Simulation summary

Formula & Symmetry & Theory & Result \\
\hline
ordered Mg$_{0.5}$Cd$_{0.5}$S$_{0.5}$Se$_{0.5}$ & P3m1 & r2SCAN meta-GGA & wavenumber of the lowest-lying optical phonon at the Brillouin zone centre (negative if imaginary) 59.07 cm-1; average lattice thermal conductivity at 300 K 9.947 W/m·K; phonon thermal conductivity κ$_{ph}$ in the plane normal to c at 300 K 11.09 W/m·K; c-axis lattice thermal conductivity at 300 K 7.667 W/m·K; isotropic average of the lattice thermal conductivity tensor at 300 K in the absence of isotopic disorder 10.30 W/m·K \\
W$_2$TaAl$_3$ & Cmmm & HISS & DOS near E$_F$ (about ±0.2 eV) 0.381 states/eV per atom \\